{"compound": "Sr-Mg-Au-Ga compound SrMgAu2Ga2", "space_group": "#164", "system": "(10-11) slab, a half-occupied layer of Mg termination above Au", "method": "r2SCAN", "outer atoms move out from slab middle (Mg) [Å]": -0.18}
{"compound": "Au4Ga3", "space_group": "I4/mmm", "system": "(101) surface, ending in Au over Ga, Au and Ga", "method": "r2SCAN", "outer atoms move out from slab middle (Au) [Å]": -1.04}
{"compound": "ordered W0.25Mo0.75", "space_group": "#12", "system": "(001) slab, Mo termination above Mo, Mo, W, Mo, W, Mo, Mo, Mo, Mo and W", "method": "r2SCAN", "outer atoms move out from slab middle (Mo) [Å]": -0.20}
{"compound": "Co2FeO4", "space_group": "Imma", "system": "(110) surface, ending in half a plane of Co over CoFeO4", "method": "r2SCAN+U", "outer atoms move out from slab middle (Co) [Å]": -0.79}
{"compound": "Ba3Te4O11", "space_group": "#2", "system": "(010) slab, Ba termination above O", "method": "r2SCAN", "outer atoms move out from slab middle (Ba) [Å]": -0.29}
{"compound": "sodium cadmium phosphide Na4CdP2", "space_group": "#166", "system": "(0001) slab, Na termination above P", "method": "r2SCAN+rVV10", "outer atoms move out from slab middle (Na) [Å]": -0.14}
{"compound": "tetragonal CdP2", "system": "(101) slab, CdP termination above P", "method": "r2SCAN", "outer atoms move out from slab middle (Cd) [Å]": -0.68, "outer atoms move out from slab middle (P) [Å]": 0.00}
{"compound": "GaTi8N4", "space_group": "I4/m", "system": "(001) surface, ending in GaTi8N4 over GaTi8N4", "method": "r2SCAN", "outer atoms move out from slab middle (Ga) [Å]": -0.28, "outer atoms move out from slab middle (Ti) [Å]": -0.09, "outer atoms move out from slab middle (N) [Å]": -0.04}